Cu2MnAl Heusler alloy; DFT (PBEsol); local spin moment on Mn: 3.24 μ_B; vs experiment: ordered moment 4 μB (Heusler, for Mn)